| compound | symmetry | method | formation energy [eV atom⁻¹] |
|---|---|---|---|
| InSnSb9 | R3m | r2SCAN+rVV10 | 0.00 |
| SnCa2C6O6N6 | R-3 | r2SCANh | -1.06 |
| SrBaO2 | Fd-3m | r2SCAN+rVV10 | -2.92 |
| TaLiSe2 | R3m | r2SCAN+rVV10 | -1.14 |
| MgSr2TeO6 | I4/m | PBE0 | -2.38 |
| Ti2ScB4C | P6_3/mmc | r2SCAN | -1.00 |
| CoFeB2 | Pmn2_1 | r2SCAN | -0.24 |
| Ag2BaSiS4 | I-42m | r2SCAN | -1.07 |